CaIr₃B (calcium iridium boride) [Pm3̄m, No. 221]
functional: optPBE-vdW
density of electronic states g(E) within roughly 0.2 eV on either side of the Fermi level: 0.432 states/eV per atom

MnFeO₂ (manganese iron oxide) [P4/mmm, No. 123]
functional: HSE06
density of electronic states g(E) within roughly 0.2 eV on either side of the Fermi level: 0.172 states/eV per atom
spin polarization P close to the Fermi level: -47.61 %
highest spin moment of any atom: 3.988 μB